Compound; Space group; System; Functional; Remark; Result
YNi2Al3; P6/mmm; crystal structure from r2SCAN; r2SCAN+SOC; -; "product ρλ of resistivity and mean free path (constant mean free path, along a) 19.5 ×10⁻¹⁶ Ω m²; product ρλ of resistivity and mean free path (constant mean free path, along c) 14.1 ×10⁻¹⁶ Ω m²; product ρλ of resistivity and mean free path (constant mean free path, from the conductivity's mean over directions) 17.3 ×10⁻¹⁶ Ω m²"
bare W(110); -; N atom (bonded to 3 Si, and to W of the surface) of intact adsorbed trisilylamine, coverage 0.88 per nm²; r2SCAN ΔSCF on r2SCAN+rVV10 geometries; "not checked against measurements; partly dissociated, with a bond stretched by over 18%; at best metastable, as a reacted form is lower"; "core-level N 1s binding-energy shift (relative to N bonded to 3 Si in gaseous SiH3(NSi2H6), after adding the adsorbate-free surface's work function) -1.56 eV; initial-state part of the N 1s shift (relative to N bonded to 3 Si in gaseous SiH3(NSi2H6), after adding the adsorbate-free surface's work function) 1.40 eV; final-state (screening) part of the N 1s shift (relative to N bonded to 3 Si in gaseous SiH3(NSi2H6), after adding the adsorbate-free surface's work function) -2.96 eV"
Ta; Im-3m; under a constant hydrostatic pressure of 4 GPa, in tension along [111], other stresses relaxed, stress and strain counted from the hydrostatic state; r²SCAN; "the structure may change to another form before the highest stress; past the first instability in r2SCAN"; "distance between the Ta-Ta neighbours that the load stretches most (at 37.5% tensile strain) 3.908 Å; distance between the Ta-Ta neighbours that the load stretches most (at 40% tensile strain) 3.979 Å; distance between the Ta-Ta neighbours that the load stretches most (at 42.5% tensile strain) 4.050 Å"
FeSi-type PdAl; -; -; r2SCAN+rVV10//rev-vdW-DF2; counts from a falsely ferromagnetic state of an element; harmonic enthalpy of formation at 298 K -0.919 eV/atom
(110) ZnF2; -; reaction Zn(acac)* + F* + Hacac(g) → Zn(acac)2* + HF(g) at a top Zn atom (originally bonded to 5 F), cell area 1.65 nm²; ωB97M-V//r2SCAN+rVV10; "not checked against measurements; a state may be metastable; crowded by its periodic images"; reaction energy of the ligand's uptake 0.24 eV
hydrogen-terminated silicon (110) with one Si-H bond per top-layer atom; -; etch step (*Si)(*SiH)2Si(OH) + H2O(g) + H2O(g) → (*Si)(*SiH)Si(OH)2 + *SiH2 + H2O(g) (H2O breaking the Si-Si chain bond, with a second H2O as the proton's relay), in-plane cell area of 1.25 nm²; r2SCAN+rVV10; -; lower bound on the transition state's imaginary frequency 827 cm-1
gas-phase reaction Bi(NEt2)3 → Bi(NEt2)2 + NEt2; -; -; ωB97M(2)//PBE0-D3(BJ); not checked against measurements; bond dissociation enthalpy at 298 K 194.2 kJ/mol
the reaction Ru(CO)2* → Ru(CO)* + CO* on Ru(0001) precovered with 3.9 N per nm²; -; 1.02 nm² cell; harmonic transition-state theory on optB88-vdW//rev-vdW-DF2; "the same calculation in rev-vdW-DF2 missed its lab check on clean surfaces' barriers; the barrier may be too high, as the path starts above the reactants' lowest state; the search may have missed a lower arrangement of the layer"; "log10 of the forward rate constant in s⁻¹ (200 °C) 5.7; log10 of the forward rate constant in s⁻¹ (300 °C) 6.8; log10 of the forward rate constant in s⁻¹ (400 °C) 7.7; log10 of the backward rate constant in s⁻¹ (300 °C, per site at unit coverages) 8.7"
F⁻-promoted Si–O bond hydrolysis of the SiO2 cluster model Si(OH)F2-OSiH3 in water; -; 3 extra explicit H2O, [etchant] = 1 M, associative pathway; ωB97M-V/C-PCM//B3LYP-D4; this method missed its lab check; "Gibbs energy barrier at 25 °C (largest rise from the reactants or any minimum reached first, even off the path) 56.3 kJ/mol; log10 of the Eyring rate per bond in s⁻¹ (25 °C, 1 mol/L of etchant) 2.9"
gas-phase reaction SiMe3(NEt2) + H2O → SiMe2(NEt2)(OH) + CH4; -; -; CCSD(T)//PBE0-D3(BJ); -; reaction enthalpy at 298 K -113.4 kJ/mol
gaseous Zr(SH)3⁻; -; singlet, rearranged, anion of: tris(sulfanyl)zirconium; ωB97X-D3(BJ); -; Hirshfeld charge on the Zr atom 0.32 e
amorphous SiO2 with 4.1 OH per nm²; -; "surface O atom (bonded to Si, and to Hf of the adsorbate; 0.5 Å below the adsorbate-free surface's top heavy atom; one of 2 alike) beside the adsorbed product of the step O-H* + O-HfCl3* → (O)2HfCl2* + HCl (earlier: HfCl4 binds at O-H and loses Cl as HCl), coverage 0.69 per nm²"; r2SCAN+rVV10; "one small patch, and a learned potential made the glass; the surface is metastable, as it has a lower form; the product may have lower forms"; "bond length O-Si 1.62 Å; bond length O-Hf (to the adsorbate) 1.90 Å"
amorphous In-Ga-Zn oxide (In:Ga:Zn = 4:2:3); -; O atom (bonded to 1 In, 1 Ga and 2 Zn at 1.96 to 2.17 Å), defect-free, quenched sample 2; LAK on r2SCAN geometries; "such values missed their lab check; a learned potential made the glass"; quadrupole coupling C_Q of ¹⁷O 2.06 MHz
LaRu2As2; I4/mmm; crystal structure from r2SCAN; LAK + Boltzmann transport with a constant mean free path; "the same calculation in r2SCAN missed its lab check; so anisotropic that a polycrystal's value can lie far from the mean"; "ordinary weak-field Hall coefficient at 295 K (negative if electron-like) (field along a) 1.90 ×10⁻¹⁰ m³/C; ordinary weak-field Hall coefficient at 295 K (negative if electron-like) (field along c) -4.86 ×10⁻¹⁰ m³/C; ordinary weak-field Hall coefficient at 295 K (negative if electron-like) (averaged over directions) -0.352 ×10⁻¹⁰ m³/C"
TiN; Fm-3m; open step (edge ∥ [11-2]) on the (111) surface (N termination), unreconstructed, one layer high, from the vicinal (153) surface with terraces 4.5 Å wide, second lowest-energy edge termination in PBEsol at midway chemical potentials, whose least coordinated atom is N with 2 neighbours, stoichiometric; GGA-PBEsol; may include a rearrangement that the flat terrace's cell can't make; lowering of the step energy by relaxation (per period) -690 meV
gaseous MnI(CO)5⁻; -; doublet, anion of: pentacarbonyliodomanganese; ωB97X-D3(BJ); -; zero-point energy 1.162 eV
amorphous In-Ga-Zn oxide (In:Ga:Zn = 1:3:6); -; Zn atom (bonded to 4 O at 1.91 to 2.15 Å), defect-free, quenched sample 2; HSE06 on r2SCAN geometries; "such values missed their lab check; a learned potential made the glass"; quadrupole coupling C_Q of ⁶⁷Zn 48.8 MHz
CoCl2(10-14); -; reaction CoBr* + Cl* → Co vacancy + CoClBr(g) at a top Co atom (originally bonded to 5 Cl), 1.49 nm² cell; HSE06-D3(BJ)//r2SCAN+rVV10; not checked against measurements; desorption energy of the etch product 3.04 eV
MoBr4(g) + 2 HCHO(g) → Mo(s) + 2 CO(g) + 4 HBr(g); -; -; CCSD(T) with measured sublimation enthalpies; -; reaction enthalpy at 298 K -0.20 eV
BeSe; F-43m; coherent twin boundary on (111), a rotation twin; PBEsol on r2SCAN geometries; not checked against measurements; fault energy 10.7 mJ/m²
layer-ordered yttrium-substituted HfO2 in the polar oIII phase (Pca2_1, 12.5 cat.% dopant filling consecutive cation planes in turn normal to a, compensated by V_O on 3.12% of the O sublattice); -; unstrained Hf28Y4O62 supercell; r2SCAN+rVV10; -; "lattice constant a 5.238 Å; lattice constant b 5.074 Å; lattice constant c 5.088 Å"
hydroxylated alpha-phase Al2O3 (0001) with 15.3 × 10¹⁴ bridging OH groups per cm²; -; adsorbed product of the step O-H* + MoF6 → O-MoF5* + HF, coverage 0.73 × 10¹⁴ cm⁻²; r2SCAN on r2SCAN+rVV10 geometries; the product may have lower forms; shift of the vacuum level by the adsorbate (relative to the adsorbate-free surface) 1.43 eV
a-InGaZnO4; -; "O atom (bonded to 1 In, 1 Ga and 1 Zn; to 1 In, 1 Ga and 2 Zn without the defect; 3.60 Å from the defect) at an O vacancy holding one H (charge +1; as H on metal; the missing O was bonded to 1 Ga and 2 Zn; nearest metals Zn at 1.9 Å, Zn at 2.1 Å, Ga at 2.1 Å, Zn at 2.8 Å and In at 3.3 Å)"; HSE06 on r2SCAN geometries; "such values missed their lab check; a learned potential made the glass; includes a lasting rearrangement of the glass"; quadrupole coupling C_Q of ¹⁷O 5.76 MHz
neutral Na atom interacting with a neutral Se atom in vacuum; -; head-on impact, CM-frame energies, lowest electronic state obtained; scalar-relativistic PBE0; not checked against measurements; "distance of closest approach (at 1000 eV) 0.4538 Å; distance of closest approach (at 3000 eV) 0.2991 Å"
amorphous hydrogenated carbon (a-C:H) containing 36 at.% hydrogen (C96H54 model); -; one triplet O2 molecule, saddle point at one simulation cell's bottleneck, 26-membered C ring, centred 1.43 Å from the closest atom of the pristine glass, closest contact O···H 1.70 Å; r2SCAN+rVV10; "the glass is a bond-switching model; the search can miss sites where the gas takes an electron or reacts"; "harmonic wavenumber of the guest with the glass held still (highest mode) 1430 cm-1; harmonic wavenumber of the guest with the glass held still (2nd highest mode) 400 cm-1; harmonic wavenumber of the guest with the glass held still (3rd highest mode) 320 cm-1; harmonic wavenumber of the guest with the glass held still (4th highest mode) 210 cm-1; harmonic wavenumber of the guest with the glass held still (5th highest mode) 150 cm-1"
c-In2O3; -; defect pair of an In vacancy and a substitutional Zr impurity at the In site, defect charge -2, sites: In (6 × O at 2.18 Å) and In (6 × O at 2.13–2.23 Å); r²SCAN; -; "Bader charge of O (one atom 1.5 Å from the defect's centre) -1.27 e; Bader charge of O (one atom 1.6 Å from the defect's centre) -1.28 e; Bader charge of O (one atom 2.8 Å from the defect's centre) -1.25 e; Bader charge of O (mean over 2 atoms 2.9 Å from the defect's centre) -1.32 e; Bader charge of In (mean over 2 atoms 2.9 Å from the defect's centre) 1.94 e; Bader charge of O (one atom 3.1 Å from the defect's centre) -1.25 e"
4H-SiC:N (P63mc, [N] = 1.0×10²¹ cm⁻³, 2.08% of Si sites); -; dopants: neutral and periodic, site: hexagonal, neighbors: 4 C, lattice: undoped r2SCAN, site symmetry: 3m, SOC: off; LAK on r2SCAN geometries; "not checked against measurements; another form is close in energy, and other methods may prefer it"; "calculated mean energy of the majority-spin N p level in the gap (above the valence band edge) 1.12 eV; calculated bottom of the majority-spin N p level in the gap (above the valence band edge) 1.11 eV; calculated top of the majority-spin N p level in the gap (above the valence band edge) 1.13 eV; filling of the majority-spin N p level in the gap 100 %; share on N of the majority-spin N p level in the gap 35 %"
Zn2SiO4 (amorphous); -; reaction Si-O + H2O → Si-OH + H-O of one molecule with one Si-O bond, one site chosen for a low-lying TS, bond length 1.6 Å, attacked Si neighbors: 4 O, leaving O neighbors: 1 Si + 1 Zn, Si–O–Zn angle: 109°; PBE0-D3(BJ) on r2SCAN+rVV10 geometries; "barely checked against measurements; a learned potential made the glass; other bonds change too; probably about 0.2 eV too low, to judge by coupled cluster on molecules; the search is unsure in glasses with a metal; the highest of 2 saddles; includes the molecule's move from another atom, where it may react more easily"; activation barrier (from the molecule's lowest state beside the bond) 0.83 eV
gas-phase dissociation tBuNHNH2 → CH3C(CH2)(CH3)NHNH2 + H; -; parent molecule: tert-butylhydrazine; r2SCAN-D4//ωB97X-D3(BJ); not checked against measurements; bond dissociation energy at 0 K 4.07 eV
Al(CH3CH(CH2)CH3)(N(CH3)2) adsorbed on Al-terminated γ-TiAl(110); -; -; rev-vdW-DF2; -; C-N bond length within the adsorbate 1.48 Å
gaseous InH2(SMe); -; name: dihydrido(methanethiolato)indium; binary-encounter-Bethe (BEB) theory on Hartree-Fock orbitals with an ωB97M-V threshold; not checked against measurements; "electron-impact ionization rate coefficient (Maxwellian electrons, kT = 2 eV) 5.1e-16 m³/s; electron-impact ionization rate coefficient (Maxwellian electrons, kT = 3 eV) 3.6e-15 m³/s; electron-impact ionization rate coefficient (Maxwellian electrons, kT = 5 eV) 2e-14 m³/s; electron-impact ionization rate coefficient (Maxwellian electrons, kT = 10 eV) 9.2e-14 m³/s"
wurtzite GaN; P6_3mc; substitutional Sb impurity at the N site, charge state +2, total spin 1, approximate point group C1; DD-PBE0 on HSE06 geometries; the ground state is unsure; "net spin on all the Ga atoms 0.31 electrons; net spin on all the N atoms 0.89 electrons; net spin on all the Sb atoms 0.80 electrons"